Calculated properties

rev-vdW-DF2//r2SCAN+rVV10 gives AlMe3 adsorbed on bare GaAs(110) (coverage 0.74 per nm², intact) (remark: the same calculation in r2SCAN+rVV10 missed its lab check) an adsorption energy relative to ½ Al2Me6 of -0.50 eV.
vdW-DF2 gives AlCl3 on the clean Ti-terminated TiN(111) surface (undissociated, 1.08 molecules/nm²) (remark: the same calculation in r2SCAN+rVV10 missed its lab check; at best metastable, as a reacted form is lower in r2SCAN+rVV10) an adsorption energy with respect to 1/2 Al2Cl6(g) of -1.82 eV.
r2SCAN+rVV10 predicts that AlCl3 on an AlN(0001) slab with OH on three out of four top Al atoms and H2O on the others (undissociated, 1.00 molecules/nm²) (remark: not checked against measurements; the slab has an unscreened polarization field; the surface is metastable, as it has a lower form; a bond of the surface opens) has an adsorption energy with respect to 1/2 Al2Cl6(g) of -2.23 eV.
RPBE on rescaled rev-vdW-DF2 geometries gives atomic F on the Al/Ni-terminated NiAl(110) surface (1.4 F atoms/nm², most stable site) (remark: the same calculation in rev-vdW-DF2 missed its lab check on pure metals; has an imaginary mode, so a lower structure may lie near) an adsorption energy (F taken from gaseous HF minus ½ H2, negative if exothermic) of -0.85 eV.
BEEF-vdW on rescaled rev-vdW-DF2 geometries predicts that S_ad on the (111) face of Rh (1.8 S atoms per nm², energetically preferred site) (remark: the same calculation in rev-vdW-DF2 missed its lab check on pure metals) has an adsorption energy of S relative to H2S(g) − H2(g) (negative = exothermic) of -2.14 eV.
HSE06-D3(BJ) on r2SCAN+rVV10 geometries gives an individual N2 molecule on an unsupported graphene monolayer containing a single-ring six-vacancy cluster with 6 N_C substitutions on its rim (remark: r2SCAN+rVV10 missed its lab check on the few such cases measured) an adsorption energy (in its physisorption well on the way in, negative if bound) of -0.174 eV and an adsorption energy (in its physisorption well on the way out, negative if bound) of -0.100 eV.
HSE06-D3//r2SCAN+rVV10 gives TMA/InAs(110) (clean surface) (undissociated, 0.64 molecules/nm²) (remark: the same calculation in r2SCAN+rVV10 missed its lab check) an adsorption energy relative to ½ Al2Me6 of -0.88 eV.
BEEF-vdW on rescaled rev-vdW-DF2 geometries predicts that atomic N on the stepped Ir(211) surface (1.4 N atoms per nm², energetically preferred site) (remark: the same calculation in rev-vdW-DF2 missed its lab check on pure metals) has a binding energy of N to the surface with respect to gaseous NH3 minus 3/2 H2 (negative when exothermic) of 0.34 eV.
RPBE on rescaled rev-vdW-DF2 geometries predicts that atomic H on the Al-terminated γ-TiAl(110) surface (indices of the four-atom cell, 1.5 H atoms/nm², most stable site) (remark: the same calculation in rev-vdW-DF2 missed its lab check on pure metals) has an E_ad of H with μ_H = ½ E(H2) (gas-phase molecule, E_ad < 0 exothermic) of -0.37 eV.
rev-vdW-DF2 on r2SCAN+rVV10 geometries gives one HF molecule on free-standing monolayer h-BN with a triangular nine-atom hole (six B and three N) whose 9 rim atoms each carry one H (remark: r2SCAN+rVV10 missed its lab check on the few such cases measured) an adsorption energy (in its physisorption well on the way in, negative if bound) of -0.520 eV, an adsorption energy in the well inside the pore (vs. free gas, negative if bound) of -0.52 eV and an adsorption energy (in its physisorption well on the way out, negative if bound) of -0.410 eV.
HSE06-D3//r2SCAN+rVV10 predicts that AlMe3 adsorbed on Si0.5Ge0.5(100)-(2×1), with one Cl on each dimer atom (undissociated, 0.82 molecules/nm²) (remark: not checked against measurements; one random arrangement of the alloy; at best metastable, as a reacted form is lower in r2SCAN+rVV10) has an adsorption energy relative to ½ Al2Me6 of 0.05 eV.
vdW-DF2 gives dimethylaluminum chloride on clean Nb(110) (undissociated, 0.81 molecules/nm²) (remark: the same calculation in r2SCAN+rVV10 missed its lab check; at best metastable, as a reacted form is lower in r2SCAN+rVV10) an adsorption energy with respect to 1/2 (AlMe2Cl)2(g) of -0.72 eV.
rev-vdW-DF2//r2SCAN+rVV10 gives AlMe2Cl adsorbed on GaN(10-10), with one F on each top Ga and one H on each top N (undissociated, 1.01 molecules/nm²) (remark: not checked against measurements; at best metastable, as a reacted form is lower in r2SCAN+rVV10) an adsorption energy with respect to 1/2 (AlMe2Cl)2(g) of -0.51 eV.
RPBE-D3//r2SCAN+rVV10 predicts that AlMe3 adsorbed on fluorinated monoclinic HfO2(001), with 7.6 bridging F per nm² (undissociated, 0.95 molecules/nm²) (remark: not checked against measurements; one of several forms of this termination; the surface is metastable, as it has a lower form) has an adsorption energy relative to ½ Al2Me6 of -0.86 eV.
r2SCAN+rVV10 on rescaled rev-vdW-DF2 geometries gives Si_ad on the (110) face of Ta (1.6 Si atoms per nm², energetically preferred site) (remark: the same calculation in rev-vdW-DF2 missed its lab check on pure metals) an adsorption energy (Si taken from solid Si, negative if exothermic) of -0.77 eV.
RPBE-D3//r2SCAN+rVV10 predicts that AlCl3 on freestanding 1L-WSe2 (undissociated, 0.66 molecules/nm²) (remark: not checked against measurements) has an adsorption energy with respect to 1/2 Al2Cl6(g) of -0.29 eV.